Simulation summary

According to r2SCAN, Pb2CaBr6 (R-3m) (remark: doubtful: it includes the strain energy of another functional's geometry) has a heat of formation of -1.60 eV atom⁻¹.
At the r2SCAN level, Ga3As2Sb (P6_3mc) shows a heat of formation of -0.34 eV atom⁻¹.